In the lab, NbGe2 (CrSi2 type, P6222) at ambient pressure shows a density of 8.2 g/cm³ (x-ray density). GGA-PBEsol gives niobium digermanide (NbGe$_2$) in I4/mmm (at p = 3 GPa) a length of lattice vector a of 3.338 Å, a lattice parameter c of 8.428 Å, a D$_{calc}$ of 8.422 g/cm3, a mean nearest-neighbor separation of 2.736 Å and an average Nb-site bond length (10 nearest neighbors) of 2.755 Å. rev-vdW-DF2 gives ScGe$_2$SbTe$_5$ in P3m1 (uniaxial [1$\bar{1}$00] strain of -0.5%) a computed energy gap of 0.40 eV. LDA gives MgPbBi$_2$ in P4/mmm (under biaxial strain of -1.2% in the (001) plane) an atomic volume of 27.4 Å^3/atom. GGA-PBE predicts that Cd$_3$F$_2$Br$_4$ in I4/mmm (at p = 3 GPa) has a ΔV/V$_0$ of -8.844 %. PBE+D3(BJ) gives SnWS$_4$ in P$\bar{6}$m2 (at p = 1 GPa) (remark: doubtful: the gap is so narrow that the bands may be crossed or inverted) a computed energy gap of 0.02 eV. r²SCAN gives Mg$_2$SSe in Cm an E$_{form}$ of -1.56 eV/atom. GGA-PBE predicts that a 2D sheet of SnBiSbTe$_4$ (in-plane ε$_{xx}$ = ε$_{yy}$ = -1.5%) has a mean nearest-neighbor separation of 3.088 Å, a distance between the outermost atomic planes of 11.38 Å, a minimum first-shell coordination distance d$_{min}$ of Bi of 3.060 Å and a first-shell Bi bond distance (max.) of 3.284 Å. EAM (force field) predicts that Fe$_2$Co$_3$Pd$_3$ in P4mm has a G$_{VRH}$ of 53.50 GPa, a VRH-averaged elastic modulus E of 146.1 GPa, an elastic stiffness coefficient c$_{11}$ of 237.7 GPa, an elastic stiffness coefficient c$_{12}$ of 141.1 GPa, an elastic stiffness coefficient c$_{13}$ of 168.8 GPa and an elastic stiffness coefficient c$_{33}$ of 195.3 GPa.